wolfram (W) (space group Im-3m, #229), adsorbed H* on the (110) facet, (5 4 -1) vicinal, unreconstructed, [1-11] step direction, terrace width 11.6 Å, 1 H/8.2 Å of step, H at step with 2 W(foot) + 1 W(terrace) neighbours / DFT (PBEsol) / vertical position with respect to the bulk-terminated step edge (positive upward): -1.12 angstrom / lateral offset from the unrelaxed step edge toward the lower terrace: 2.30 angstrom / d_min(H-W): 1.92 angstrom